crystal  theory  shortest bond from adsorbate C to surface Ir [Å]  shortest bond from adsorbate O to surface Ir [Å]  longest C-C bond length within the adsorbate [Å]  longest C-H bond length within the adsorbate [Å]  C-O bond length within the adsorbate [Å]
CH2CH(O)CHC adsorbed on the Ir(111) surface  rev-vdW-DF2  2.00  1.97  1.55  1.11  1.40